Task: estimate the r2SCAN ΔSCF result for a W atom (bonded to 2 O at 2.17 to 2.18 Å and 7 W at 2.75 to 3.25 Å; in the electrode's outer plane that the polarization points towards) in a stack of orthorhombic Hf0.5Zr0.5O2 capacitor with W(001) electrodes (remark: atoms' shifts narrowly missed their lab check; one small model of the interface).
Answer: core-level W 4f7/2 binding energy (from the Fermi level, calibrated to one measured line) 31.19 eV and core-level W 4f binding-energy shift (relative to the mean line inside the electrode) 0.22 eV

Task: estimate the HSE06 (partly with r2SCAN force constants) + T-matrix and Boltzmann transport result for Ag at a substitutional site in diamond cubic Si (N_defect = 1e20 cm^-3, charge state +1, free-carrier scattering omitted) (remark: the same calculation in r2SCAN missed its lab check on dopants that give free carriers; may not be converged in the phonon mesh; rough, as its electronic state depends on the k-points; rough, as an atom is too loosely held to be harmonic; the force constants are rough).
Answer: reduction of the lattice thermal conductivity at 300 K 79 % and added thermal resistivity at 300 K 21 m K/kW

Q: What does LAK on r2SCAN geometries give for an In atom (bonded to 6 O; to 7 O without the defect; 2.37 Å from the defect) at an O vacancy holding one H (charge -1; as H on metal; the missing O was bonded to 3 In and 1 Zn; nearest metals Ga at 1.6 Å, In at 1.7 Å, In at 2.4 Å, Zn at 3.0 Å and In at 3.6 Å) in amorphous In-Ga-Zn oxide (In:Ga:Zn = 2:1:1) (remark: such values missed their lab check, which had only other elements; a learned potential made the glass; metals trap two of the electrons, and in HSE06 such forms are almost never as stable as charge +1)?
A: The quadrupole coupling C_Q of ¹¹⁵In is 175 MHz.

Q: What does r2SCAN give for interstitial hydrogen near the interface of SiO2 with Si0.75Ge0.25(110) pseudomorphically strained to Si (0.6 Å into the Si0.75Ge0.25 from interface 2, bonded to 1 O at charge +1, bonded to 1 Si at charge -1, Fermi level at the VBM of Si0.75Ge0.25, against H2 molecules) (remark: one site in one model; its depth differs with its charge; not checked against measurements)?
A: The formation energy (charge +1) is 0.93 eV.

Task: estimate the r2SCAN result for an O atom (neighbours Zn at 1.93 Å (which has 4 O), Zn at 1.95 Å (3 O), In at 2.01 Å (5 O); 2.89 Å from the defect) at an O vacancy holding one H (charge +1; as H on metal; the missing O was bonded to 4 Zn; nearest metals Zn at 1.8 Å, Zn at 1.8 Å, Zn at 2.4 Å, Zn at 2.9 Å and Zn at 3.1 Å) in amorphous In-Zn oxide (In:Zn = 1:5) (remark: such values missed their lab check; a learned potential made the glass; the sign means little, as η is near 1).
Answer: quadrupole coupling C_Q of ¹⁷O 4.04 MHz and field-gradient asymmetry η 0.95

Q: What does r2SCAN on HSE06 geometries give for a vacancy of P in zinc-blende InP (space group F-43m) (charge +2, spin 1/2, about C3v symmetry, nucleus: P with 4 In at 2.51 to 2.59 Å, 2.51 Å from the atom with the most spin, mean of 6 alike) (remark: this charge is never the stable one)?
A: The net spin on the atom (in its Voronoi cell) is 0.017 electrons.

Task: estimate the LAK on r2SCAN geometries result for a Zn atom (bonded to 4 O at 1.91 to 2.07 Å) in InGaZnO4 with an amorphous structure (pristine structure from quench run 8) (remark: such values missed their lab check; a learned potential made the glass).
Answer: quadrupole coupling C_Q of ⁶⁷Zn 33.4 MHz

Task: estimate the PBE0-D3(BJ)//ωB97X-D3(BJ) result for the gas-phase dissociative ionization e⁻ + Nb(NtBu)Cl2 → NbCl2⁺ + NtBu + 2 e⁻ (remark: not checked against measurements).
Answer: thermochemical threshold energy at 0 K 13.26 eV

Q: What does r2SCAN give for the Σ7 (111) twist grain boundary in fluorite NiSi2 (remark: not checked against measurements)?
A: The work of separation is 1.47 J/m².

Task: estimate the r2SCAN result for Al-substituted Si3Ge (P-4m2, 3.12% of Ge atoms replaced, dopant density 3.8×10²⁰ cm⁻³) (ordered alloy, neutral dopants in a periodic supercell, undoped r2SCAN lattice parameters) (remark: not checked against measurements).
Answer: mean linear lattice strain if the cell were freed 0.041 %, lattice strain along c if the cell were freed 0.084 %, lattice strain perpendicular to c if the cell were freed 0.020 %, linear lattice strain per dopant density 1.09 Å³ and calculated change in the band gap from the dopants' lattice strain alone -0.001 eV

Task: estimate the rev-vdW-DF2//r2SCAN+rVV10 result for the reaction MoCl5 → MoCl4* + Cl* at a full inhibitor layer of ethanol (bound by EtOH + OH* → C2H5O* + H2O; 5.9 per nm²), less one molecule per cell, on amorphous HfO2 surface bearing 6.7 OH groups per nm² (1.19 nm² surface unit cell) (remark: not checked against measurements; in the adsorbed product the ligand only bridges to the surface; one patch of a glass that a learned potential made; other bonds change too).
Answer: reaction energy (from the separated reactants to the adsorbed products) -0.39 eV

Q: What does r2SCAN+rVV10 give for orthorhombic Pbca (antipolar) Hf0.5Zr0.5O2 doped with Y at a 6.25% cation-site fraction and O-deficient through 1.56% compensating and 1.56% uncompensated O-site vacancies (fully relaxed Hf15Zr15Y2O62 supercell, one special quasi-random structure) (remark: not checked against measurements)?
A: The calculated band gap (counting any defect levels) is 1.40 eV.

Q: What does CCSD(T)//ωB97X-D3(BJ) give for the gas-phase dissociative electron attachment e⁻ + AsH(NH2) → AsH⁻ + NH2 (remark: not checked against measurements)?
A: The thermochemical threshold energy at 0 K is 1.66 eV.

Task: estimate the rev-vdW-DF2//r2SCAN+rVV10 result for the removal of one surface atom as InCl3(g) on originally adsorbate-free (111) facet of bixbyite In2O3 after an uptake of 5.1 HCl per nm² (surface unit cell of 1.78 nm²) (remark: not checked against measurements; a rebuilt layer, which a real surface needn't reach; an upper bound).
Answer: removal energy (at the easiest site found, with any ligands taken from the surface) 3.64 eV

Q: What does B2GP-PLYP-D3(BJ)//ωB97X-D3(BJ) give for the gas-phase dissociation TaHF4 → TaF4 + H (remark: not checked against measurements)?
A: The bond dissociation energy at 0 K is 2.87 eV.

Q: What does ωB97M-V/SMD//B3LYP-D4 give for the reaction of aqueous HF with SiH(GeH3)F-H (a cluster model of SiGe) that breaks the Si-H bond (3 additional explicit water molecules, 1 M etchant, associative mechanism) (remark: this method missed its lab check; the change with temperature is unreliable)?
A: The Gibbs energy barrier at 80 °C (largest rise from the reactants or any minimum reached first) is 72.1 kJ/mol and the log10 of the Eyring rate per bond in s⁻¹ (80 °C, 1 mol/L of etchant) is 2.2.

Q: What does HSE06 give for V_O in a-In-Ga-Zn-O (In:Ga:Zn = 1:3:6) (model 5 (154 atoms/cell), Fermi level at EC, reservoir ½O2) (remark: a learned potential made the glass; not checked against measurements)?
A: The formation energy at the most stable site (charge +2) is 2.56 eV and the formation energy at the most stable site (charge 0) is 2.50 eV.

Task: estimate the PBE0-D3(BJ)//ωB97X-D3(BJ) result for the gas-phase dissociation ZrCl4(NMe3) → ZrCl3(NMe3) + Cl (remark: not checked against measurements).
Answer: bond dissociation energy at 0 K 4.63 eV

Q: What does PBE0-D3(BJ)/SMD//B3LYP-D4 give for cleavage of the Y–O bond of Y(OH)2(H2O)–OSi(OH)3, a molecular model of yttrium silicate, by H2O2 in aqueous solution with retention of the O–O linkage (1 M etchant, 3 more waters treated explicitly, bond from the metal to the incoming group forms first) (remark: this method missed its lab check; the metal has fewer neighbors than in many solids, so may react far more easily than its film; the metal may hold too few waters; ωB97M-V's barriers on metals are below measured ones; forms with a further bridge, which can be much lower, were left out)?
A: The Gibbs energy barrier at 25 °C (largest rise from the reactants or any minimum reached first, even off the path) is 46.2 kJ/mol and the log10 of the Eyring rate per bond in s⁻¹ (25 °C, 1 mol/L of etchant) is 4.7.

Q: What does r2SCAN give for bcc Mo(211) slab with one F adsorbate atom per surface supercell (lateral cell area of 146 Å²)?
A: The mean Mo-F bond length between added atoms and the substrate is 2.10 Å.

Task: estimate the rev-vdW-DF2 result for an adlayer of SiCl on Ni/Si-terminated NiSi(111) (1.16 nm² cell) (remark: the surface itself rearranges).
Answer: work function (5.2 per nm²) 5.31 eV and mean Bader charge per adsorbate (5.2 per nm²) 0.01 e

Task: estimate the r2SCAN+rVV10 result for tricarbonyl(cycloheptatriene)molybdenum adsorbed on a full inhibitor layer of bis(dimethylamino)dimethylsilane (bound by SiMe2(NMe2)2 + H* → SiC4H12N* + C2H7N; 2.1 per nm²) on amorphous SiO2 with 4.1 OH per nm² (1.45 nm² cell) (remark: one patch of a glass that a learned potential made; the slab has a lower form).
Answer: shortest distance from the molecule's H to the surface's O 2.36 Å, height of the precursor's Mo above the undisturbed layer's top heavy atom 1.5 Å and net Bader charge of the adsorbed molecule -0.02 e

Q: What does ωB97X-D3(BJ) give for gaseous CCl3O (name: trichloromethoxy radical)?
A: The shortest C-Cl bond length is 1.769 Å, the longest C-Cl bond length is 1.789 Å and the C-O distance is 1.323 Å.

Q: What does ωB97M-V//ωB97X-D3(BJ) give for the gas-phase dissociation GeCl3(OiPr)⁻ → GeCl2(OiPr) + Cl⁻ (remark: not checked against measurements)?
A: The dissociation energy at 0 K is 1.93 eV.